Q: What does DD-RSH-CAM give for Li on Hf's site in HfZrO4 [P21] (an ordered alloy)?
A: The Li–O nearest-neighbour bond length for charge +1 is 1.92 Å, the displacement of Li from the lattice site in charge state +1 is 0.53 Å, the Li–O nearest-neighbour bond length for charge 0 is 1.86 Å, the displacement of Li from the lattice site in charge state 0 is 0.55 Å, the Li–O nearest-neighbour bond length for charge -1 is 1.94 Å and the displacement of Li from the lattice site in charge state -1 is 0.34 Å.